Calculated properties

Calculations on the dissociation of adsorbed Al(CH3)2Cl into adsorbed Al(CH3)2 and Cl on Al/Sc-terminated Al3Sc(111) with 5.2 preadsorbed I atoms per nm² (supercell area of 1.16 nm²) with rev-vdW-DF2 (remark: the saddle has no imaginary mode on a rigid slab) yield a d(Al–Cl) at the transition state for the bond being cleaved of 3.35 Å, a q_ads(TS), net Bader charge of -0.11 e and a ZPVE correction to the forward barrier height of -0.01 eV.